Ti2Pt2SiGe [P-4m2], -1.6% biaxial strain in the (001) plane; PBE; calculated smallest direct gap 0.816 eV
Cu₂AgPt [R3̄m]; PBEsol; calculated density 12.99 g/cc; ⟨dNN⟩ 2.647 angstrom; a-axis lattice constant 2.717 angstrom; lattice parameter c 25.79 angstrom; average Pt-site bond length (12 nearest neighbors) 2.676 angstrom